DFT results

## CsMn4S8 (cesium manganese sulfide) [R-3m, No. 166]
r2SCAN meta-GGA results
remark: the magnetic order is undecided
net moment: 0.40 μB/atom

## Ba7MgTa32O88 [P312]
r2SCAN meta-GGA results
net moment: 0.00 μB/atom